First-principles data

manganese(II) antimonate (MnSb2O6) [P-31m], bismuth replacing antimony, Bi doping level: 16.7% by r2SCAN => total spin moment m_s of the cell 15 Bohr magnetons, maximum local spin moment 4.446 Bohr magnetons
ZnSnSbBi (11-20) [R3m], 9.1 Å slab by r²SCAN+SOC (remark: doubtful: it includes the strain energy of another functional's geometry) => surface energy per unit area 0.43 J m⁻²
La2PdCu3As4 [P-4m2], neutral Pd-on-Cu antisite (5-fold site), 30-atom cell by r2SCAN => DOS within ~0.4 eV of E_F 0.323 states/eV per atom
Ag2AuVS4 [I-42m], neutral vacancy on the vanadium sublattice, supercell of 32 atoms by PBEsol+DMFT => largest screened d-shell local moment in the paramagnetic phase 0.092 Bohr magnetons, largest instantaneous d-shell magnetic moment 1.770 Bohr magnetons